Al$_{2}$SnSe (space group I-42d); evGW0@r²SCAN; calculated smallest direct gap 1.857 eV
Au$_{2}$GaAlO$_{4}$ (space group Pnnm); DFT-r2SCAN; calculated smallest direct gap 0.694 eV
Sr$_{2}$HfS$_{4}$ (space group I4/mmm), same cell size and shape as Ba$_{2}$HfS$_{4}$; optPBE-vdW; calculated smallest direct gap 1.133 eV
Ag2CdGeSe3Te (space group Cm), +1.6% biaxial strain in the (010) plane, other dimensions held; HSEsol; calculated smallest direct gap 0.577 eV; energy relative to the unstrained cell 5.057 meV/atom; mean in-plane stress, positive in tension 1.821 GPa
LaCuHfS$_{4}$ (space group Imma); DFT-r2SCAN; calculated smallest direct gap 0.550 eV
RbMgSbI$_{6}$ (space group P312); DFT-HSE06; calculated smallest direct gap 3.209 eV
Zn$_{2}$CdHgS$_{3}$Se (space group Pm), -1.2% biaxial strain parallel to (001); GLLB-SC; calculated smallest direct gap 1.383 eV
HfSnS$_{3}$Se (space group Pm), same cell size and shape as TiSnS$_{3}$Se; HSE06+D3(BJ); calculated smallest direct gap 1.587 eV
AgCd$_{2}$AlS$_{4}$ (space group I-42m), same cell size and shape as AgHg$_{2}$AlS$_{4}$; WC; calculated smallest direct gap 1.391 eV
zirconium germanate (ZrGeO$_{4}$) (space group Cmmm); WC; calculated smallest direct gap 1.379 eV
CsRbLiInH$_{6}$ (space group P3m1), -0.8% biaxial strain parallel to (0001); DFT-HSE06; calculated smallest direct gap 2.773 eV
BaPtS$_{6}$ (space group P-1); evGW@r²SCAN; calculated smallest direct gap 3.243 eV
MgZn$_{4}$S$_{3}$Te$_{2}$ (space group Imm2), ε_[100] = +2%, uniaxial; DFT-HSE06; calculated smallest direct gap 2.156 eV
Al$_{2}$GeS (space group I-42d), -1.5% (110) biaxial strain, out-of-plane dimension fixed; mBJ; calculated smallest direct gap 1.985 eV
InGa$_{2}$Al$_{2}$N$_{5}$ (space group I-4m2); MS-B86bl; calculated smallest direct gap 1.491 eV
ordered Ge$_{0.25}$Si$_{0.75}$ (space group P-6m2), -1% biaxial strain parallel to (0001); GFN1-xTB (tight binding); calculated smallest direct gap 0.906 eV